Computed values

Formula; Space group; System; Theory; Remark; Result
In2Ga2As3Sb; Cm; (010) surface, 6.3 Å film; HSEsol; -; calculated electronic band gap 0.8 eV
B2 AlFe; -; -; r2SCAN meta-GGA; doubtful; cell spin magnetic moment 12.44 Bohr magnetons
Sc4Ru3Co; I4/mmm; (100) surface, 4.4 Å film; r2SCAN meta-GGA; -; "⟨d_NN⟩ 2.576 Å; extent of the slab's atomic coordinates along the surface normal 2.585 Å; shortest interatomic distance 2.536 Å"
RhZrMg2; F-43m, cubic; -; r2SCAN meta-GGA; -; unit-cell parameter a 6.608 Å
AgCuMgI4; I-4, tetragonal; -; DFT (PBEsol); -; enthalpy of formation -0.7 eV atom⁻¹
MgTi4N5; Immm; -; r2SCAN meta-GGA; -; "unit-cell parameter a 3.001 Å; b lattice parameter 4.225 Å; c lattice constant 15.01 Å; mass density 4.986 g/cm³; ⟨d_NN⟩ 2.108 Å; shortest interatomic distance 2.099 Å"
Mn3Nb6O11; P-3m1, trigonal; -; r2SCAN-L; not the ground state; maximum local spin moment 4.463 Bohr magnetons
BaIrNiAs2; I-4m2; neutral Ni interstitial, 25-atom cell; r2SCAN meta-GGA; -; density of electronic states g(E) within roughly 0.4 eV on either side of the Fermi level 0.529 states/eV per atom
InAu4Sc2Mg; -; (11-20)-oriented film, ≈12-Å-thick layer, film plane {110} in the underlying cubic frame, outermost In exchanged for Sn; HSEsol; -; density of electronic states g(E) within roughly 0.2 eV on either side of the Fermi level 0.396 states/eV per atom
AuCd-type PtMo; -; -; DFT (PBEsol); -; mean atomic volume 15 Å^3/atom
Sc3PdAg3O8; C2/m; Hg substituting for Ag (site 2 of 2), 1 in 6; r2SCAN+D3(BJ); -; "cell spin magnetic moment 1 Bohr magnetons; maximum local spin moment 0.316 Bohr magnetons"
B19 TiAu; Pmma; -; DFT (PBEsol); -; magnetization M 0.3 μB/atom
In2Ga2N3As; R3m; (11-20) surface, 8.9 Å film; r2SCAN+D3(BJ)-ATM; doubtful: it includes the strain energy of another functional's geometry; surface formation energy 0.9 J m-2
Al3YC3; P6_3/mmc, hexagonal; -; r2SCAN meta-GGA; -; "unit-cell parameter a 3.419 Å; c lattice constant 17.26 Å"
Hf2Se3Te; Pm, monoclinic; -; DFT-LDA; doubtful: it includes the strain energy of another functional's geometry; enthalpy of formation -1.2 eV atom⁻¹
Pd2CrO6; C2/m, monoclinic; -; r2SCAN+rVV10; -; calculated electronic band gap 0.0 eV
(110) NiPd2Pt3Co4 surface; P4/mmm, tetragonal; t_film = 3.8 Å; HSE06 hybrid DFT; -; calculated electronic band gap 0.0 eV
chalcopyrite AlAgS2; I-42d, tetragonal; Na incorporated on the Al sublattice (Na_Al), 1 in every 8 substituted; r2SCAN+D3(BJ)-ATM; -; "cell spin magnetic moment 1.991 Bohr magnetons; maximum local spin moment 0.154 Bohr magnetons"
(11-20) In5N3P2 surface; R3m, rhombohedral; t_film = 3.7 Å; DFT (PBEsol); -; calculated minimum direct band gap 1.411 eV
Ir2ZnAl; P4/mmm; -; DFT (PBEsol); -; bulk elastic modulus 243 GPa
Al4TiO8; C2/m; Ge substituting for Al (4-fold site), 1 in 12; r2SCAN+rVV10; -; "cell spin magnetic moment 1 Bohr magnetons; maximum local spin moment 0.387 Bohr magnetons"
Gd6MoO12; R-3; -; PET-OMat-S (machine-learned potential); -; "arithmetic mean of the Voigt and Reuss shear moduli 61.92 GPa; Hill-averaged Young's modulus 161.0 GPa; c11 213.6 GPa; c12 101.4 GPa; c13 86.87 GPa; c33 229.5 GPa"
CdCN2; I-42d; (110) surface, 6.9 Å film; PET-OMAD-S (machine-learned potential); -; surface formation energy 0.3 J m-2
InSbSe3; -; Ti incorporated on the In sublattice (Ti_In) in a sheet, 1 in every 4 substituted; DFT-LDA; doubtful; WF 5.1 eV